Task: estimate the HSE06 + SOC result for conduction electrons in F6TiZn in #148 (remark: The electrons are so heavy that they may hop rather than move in bands, which the calculation assumes).
Answer: Seebeck coefficient S at room temperature and doping concentration 1e+18 cm⁻³ -845 uV/K, Seebeck coefficient S at room temperature and doping concentration 1e+19 cm⁻³ -646 uV/K, Seebeck coefficient S at room temperature and doping concentration 1e+20 cm⁻³ -448 uV/K and Seebeck coefficient S at room temperature and doping concentration 1e+21 cm⁻³ -250 uV/K

Task: estimate the r²SCAN result for La4O4SSe2 in #38.
Answer: powder d_eff 21.2 pm/V, max. d_SHG (all polarizations parallel) 38.0 pm/V and Miller's delta 0.128 pm/V

Q: What does HSE06 give for MgSb2Sr2 in #36?
A: The ion-clamped dielectric constant is 8.24, the optical index n is 2.87, the linear birefringence is 0.065, the optical reflectivity at photon energies below Eg is 0.234 and the electronic polarisability is 28.5 Å³ per formula unit.

Task: estimate the r²SCAN result for Br2H12Sr7 in #174 (temperature: 300 K).
Answer: cutoff frequency for 50% of the phonon heat transport in 100 nm grains 68 cm-1 and cutoff frequency for 90% of the phonon heat transport in 100 nm grains 122 cm-1

Task: estimate the HSE06 result for Cu3Nb2O8 in #2.
Answer: ion-clamped dielectric constant 4.05, optical index n 2.01, linear birefringence 0.247, optical reflectivity at photon energies below Eg 0.113 and electronic polarisability 20.6 Å³ per formula unit

Q: What does r²SCAN give for O3W in #19?
A: The average vibrational frequency of the tungsten atoms is 204 cm-1 and the average vibrational frequency of the oxygen atoms is 472 cm-1.

Task: estimate the r²SCAN + SOC result for conduction electrons in CNdRh3 in #221 (remark: The undoped crystal's own electrons and holes change the coefficient by 10 μV/K or more up to 10²¹ per cm³ at 300 K, up to 10²¹ at 600 K and up to 10²¹ at 900 K, and the second set's often at heavier doping and lower temperature too. Those values hang on the overlap, and on giving electrons and holes the same relaxation time. r2SCAN can close a real gap. In the DFT code and without spin-orbit coupling, HSE06 gives these bands no gap).
Answer: Seebeck coefficient S at T = 600 K and doping concentration 1e+18 cm⁻³ -12 uV/K, Seebeck coefficient S at T = 600 K and doping concentration 1e+19 cm⁻³ -12 uV/K, Seebeck coefficient S at T = 600 K and doping concentration 1e+20 cm⁻³ -12 uV/K and Seebeck coefficient S at T = 600 K and doping concentration 1e+21 cm⁻³ -14 uV/K

Q: What does r²SCAN give for O5PbTi2 in #59?
A: The static dielectric constant ε0 is 30.5.

Task: estimate the r²SCAN result for perovskite CaHfO3 (temperature: 600 K).
Answer: Λ_median of heat-carrying phonons 12 nm, median group velocity of heat-carrying phonons 3.0 km/s and median lifetime of heat-carrying phonons 3.9 ps

Q: What does r²SCAN give for EuO4V in #88 (temperature: 600 K)?
A: The lattice thermal conductivity along the a axis is 3.5 W/m·K, the b-direction phonon thermal conductivity kph is 3.5 W/m·K and the κph ∥ c is 2.9 W/m·K.

Q: What does r²SCAN + SOC give for BaSrMgBi2 in Cmc21 (remark: The undoped crystal's own electrons and holes change the coefficient by 10 μV/K or more up to 10¹⁹ per cm³ at 600 K and up to 10¹⁹ at 900 K, and the second set's often at heavier doping and lower temperature too. Those values, of which some even have their sign reversed, hang on the gap, and on giving electrons and holes the same relaxation time. r2SCAN usually makes a gap too narrow. HSE06 gives these bands a gap of 0.32 eV)?
A: The thermoelectric power of the undoped crystal at room temperature is 35 uV/K, the thermoelectric power of the undoped crystal at 600 K is -22 uV/K and the thermoelectric power of the undoped crystal at 900 K is -32 uV/K.

Task: estimate the r²SCAN result for MgHfO3 in R-3.
Answer: rms vibrational amplitude of magnesium along a single axis at T = 0 K 0.050 Å, rms vibrational amplitude of hafnium along a single axis at T = 0 K 0.028 Å and rms vibrational amplitude of oxygen along a single axis at T = 0 K 0.053 Å

Q: What does r²SCAN give for Ba3O9Pt2Zr in #194?
A: The largest phonon frequency in the Brillouin zone is 810 cm-1, the phonon band centre is 308 cm-1, the θD (from mean phonon frequency) is 591 K, the widest gap in the phonon density of states is 58 cm-1, the zero-point vibrational energy is 57.3 meV atom⁻¹ and the specific heat at constant volume at 298 K is 0.291 J/(g K).

Q: What does r²SCAN and r²SCAN+rVV10 give for Ba4BiOSb in #107 (remark: signs depend on the cell's orientation)?
A: The electro-optical coefficient r33 is -5.06 pm/V, the electro-optical coefficient r51 is 3.93 pm/V and the electro-optical coefficient r13 is 2.94 pm/V.

Task: estimate the r²SCAN+rVV10 result for CsS2Tm in #166.
Answer: rms vibrational amplitude of cesium along a single axis at T = 298 K 0.121 Å, rms vibrational amplitude of thulium along a single axis at T = 298 K 0.084 Å and rms vibrational amplitude of sulfur along a single axis at T = 298 K 0.090 Å

Task: estimate the HSE06 + SOC result for conduction electrons in olivine-type Mg2S4Si in #62.
Answer: Seebeck coefficient S at T = 600 K and doping concentration 1e+18 cm⁻³ -504 uV/K, Seebeck coefficient S at T = 600 K and doping concentration 1e+19 cm⁻³ -309 uV/K, Seebeck coefficient S at T = 600 K and doping concentration 1e+20 cm⁻³ -142 uV/K and Seebeck coefficient S at T = 600 K and doping concentration 1e+21 cm⁻³ -63 uV/K